Computed values

niobium palladium silicide (NbPdSi) (Pnma, orthorhombic), (110) slab, 8.1-Å-thick slab; GGA-PBEsol; E_vac − EF 4.22 eV
Co2Pt4CuAl (Cm), (010) surface, 4.1 Å film; GGA-PBEsol; E_vac − EF 5.02 eV